First-principles data

Crystal & System & Functional & Remark & Ir 4f7/2 binding energy (referenced to the Fermi level, calibrated to one measured line) [eV] & Ir 4f7/2 binding energy shift relative to the substrate peak [eV] \\
\hline
O-covered Ir(111) (0.25 ML, fcc sites, 2×2) & surface Ir atom (bonded to 9 Ir, and to C and Cr of the adsorbate; 1.2 Å below the adsorbate-free surface's top heavy atom) beside reacted Cr(CO)6 (split into C4CrO4 (on Ir), CO2 (with O from the slab, with no bond to the surface) and CO (on Ir)), coverage 0.98 × 10¹⁴ cm⁻² & PBEsol ΔSCF on r²SCAN+rVV10 geometries & its lab check passed, but had no case like this; other products may be lower & 60.73 & -0.07 \\